Calculations on AlBP2 [P3m1, trigonal] (+2% biaxial strain in the (0001) plane) with GGA-PBE yield a harmonic mean of the directional hole effective masses of 0.420 m₀.